Simulation summary

dissociation of adsorbed CH<sub>3</sub>CH<sub>2</sub>CH<sub>2</sub> into CH<sub>3</sub>CH<sub>2</sub>CH* and H* on Si-terminated t-MoSi<sub>2</sub>(112) (tetragonal)
functional: optB88-vdW//rev-vdW-DF2
remark: the same calculation in rev-vdW-DF2 missed its lab check; the barrier may be too low, as DFT didn't follow the whole path
barrier height from the adsorbed reactant to the transition state: 1.52 eV

reaction Mo((CH3)3CN)2(N(CH3)2)2* → Mo(CH3C(CH2)(CH3)N)((CH3)3CN)(N(CH3)2)2* + H* on Mo(110) precovered with 2.3 (CH3)3CN per nm², 1.75 nm² cell
functional: optB88-vdW//rev-vdW-DF2
remark: the same calculation in rev-vdW-DF2 missed its lab check on clean surfaces' barriers
barrier height from the adsorbed reactant to the transition state: 0.63 eV
apparent activation barrier, referenced to the gas-phase reactant: -1.09 eV
transition-state energy relative to that on the clean surface, both referenced to the gas phase: 2.73 eV

hydrogen transfer from adsorbed SiH<sub>3</sub>OCH(CH<sub>2</sub>N(CH<sub>3</sub>)<sub>2</sub>)(CH<sub>3</sub>) to the Ni/Si-terminated NiSi(111) surface leaving adsorbed SiH<sub>2</sub>OCH(CH<sub>2</sub>N(CH<sub>3</sub>)<sub>2</sub>)(CH<sub>3</sub>)
functional: optB88-vdW//rev-vdW-DF2
remark: the same calculation in rev-vdW-DF2 missed its lab check; the saddle has no imaginary mode on a rigid slab; it probably has a faster way to split; DFT didn't follow the whole path
barrier height from the adsorbed reactant to the transition state: 1.00 eV
apparent activation barrier, referenced to the gas-phase reactant: -0.23 eV

decomposition of surface-bound Mo(CO)₅ to surface-bound Mo(CO)₄ and CO on silicon-terminated Mo₃Si(110)
functional: RPBE//rev-vdW-DF2
remark: a bond is so stretched that an adsorbate may be little more than its pieces; the saddle is mainly another motion than the bond's breaking
barrier height from the adsorbed reactant to the transition state: 0.05 eV

the reaction CH3CH* → CH3* + CH* on Si-terminated NiSi2(111)
functional: rev-vdW-DF2
remark: this method missed its lab check
barrier height from the adsorbed reactant to the transition state: 2.06 eV

the reaction NH3* → NH2* + H* on Ru(0001) precovered with 1.3 PhEt per nm², 1.59 nm² cell, PhEt: ethylbenzene
functional: r2SCAN+rVV10//rev-vdW-DF2
remark: the same calculation in rev-vdW-DF2 missed its lab check on clean surfaces' barriers
barrier height from the adsorbed reactant to the transition state: 1.40 eV
reverse activation energy relative to the separately adsorbed products: 1.61 eV
apparent activation barrier, referenced to the gas-phase reactant: 0.30 eV

bond cleavage in (CH₃)₂NNH₂* yielding CH₃N(CH₂)NH₂* and H* on the Mo/N-terminated (001) facet of β-phase Mo₂N
functional: r2SCAN+rVV10//rev-vdW-DF2
remark: the same calculation in rev-vdW-DF2 missed its lab check
barrier height from the adsorbed reactant to the transition state: 0.68 eV
apparent activation barrier, referenced to the gas-phase reactant: -1.35 eV

the reaction Ni(tmeda)Cl2* → NiCl2* + tmeda* on Al/Ni-terminated NiAl(110), tmeda: tetramethylethylenediamine
functional: RPBE//rev-vdW-DF2
remark: may be bound too weakly, as this method favours another spin; the path may rise further; only an estimate, as no saddle converged
barrier height from the adsorbed reactant to the transition state: 0.53 eV
apparent activation barrier, referenced to the gas-phase reactant: 0.45 eV

SiI<sub>3</sub>CH<sub>3</sub>(ads) → SiI<sub>2</sub>CH<sub>3</sub>(ads) + I(ads) on TiSi(210) (Si termination, b < c < a setting)
functional: r2SCAN+rVV10//rev-vdW-DF2
remark: the same calculation in rev-vdW-DF2 missed its lab check; an adsorbate has partly split; the saddle is mainly another motion than the bond's breaking
barrier height from the adsorbed reactant to the transition state: 0.01 eV

(CH<sub>3</sub>)<sub>3</sub>CNH<sub>2</sub>(ads) → CH<sub>3</sub>C(CH<sub>2</sub>)(CH<sub>3</sub>)NH<sub>2</sub>(ads) + H(ads) on Ir(111) at a F precoverage of 11.6 nm⁻², 1.03 nm² cell
functional: r2SCAN+rVV10//rev-vdW-DF2
remark: the same calculation in rev-vdW-DF2 missed its lab check on clean surfaces' barriers
barrier height from the adsorbed reactant to the transition state: 0.44 eV
transition-state energy relative to that on the clean surface, both referenced to the gas phase: -2.28 eV

the reaction Rh(CH3C(O)CHC(CH2)O)(acac)2* → Rh(acac)2* + CH3C(O)CHC(CH2)O* on Rh(211), acac: acetylacetonate
functional: RPBE//rev-vdW-DF2
barrier height from the adsorbed reactant to the transition state: 0.36 eV

the reaction cyclo[C(CH3)(SiCl2)CHCHCHCH]* → cyclo[C(CH3)(SiCl)CHCHCHCH]* + Cl* on Si-terminated PtSi(011) (axes b < a < c)
functional: optB88-vdW//rev-vdW-DF2
remark: the same calculation in rev-vdW-DF2 missed its lab check
barrier height from the adsorbed reactant to the transition state: 0.54 eV

elementary step AlH<sub>2</sub>(N(CH<sub>3</sub>)<sub>3</sub>)* → AlH<sub>2</sub>* + N(CH<sub>3</sub>)<sub>3</sub>* over the Al/Rh-terminated RhAl(110) slab
functional: RPBE//rev-vdW-DF2
barrier height from the adsorbed reactant to the transition state: 0.67 eV

the reaction SiBrCl* → SiCl* + Br* on Si-terminated C54-TiSi2(111)
functional: optB88-vdW//rev-vdW-DF2
remark: the same calculation in rev-vdW-DF2 missed its lab check; the saddle has no imaginary mode on a rigid slab; the saddle is mainly another motion than the bond's breaking
barrier height from the adsorbed reactant to the transition state: 0.50 eV

surface step Al(Me-amd)(CH<sub>3</sub>)<sub>2</sub>(ads) → Al(Me-amd)(CH<sub>3</sub>)(ads) + CH<sub>3</sub>(ads) on the Al/Ir termination of IrAl(110), Me-amd: N,N'-dimethylacetamidinate
functional: optB88-vdW//rev-vdW-DF2
remark: the same calculation in rev-vdW-DF2 missed its lab check; the barrier may be too low, as DFT didn't follow the whole path
barrier height from the adsorbed reactant to the transition state: 0.50 eV
apparent activation barrier, referenced to the gas-phase reactant: -1.50 eV

dissociation of adsorbed CH<sub>3</sub>CCHCCH<sub>2</sub> into adsorbed CH<sub>3</sub>CCHCCH and H on the Al/Co-terminated CoAl(110) surface
functional: RPBE//rev-vdW-DF2
barrier height from the adsorbed reactant to the transition state: 0.27 eV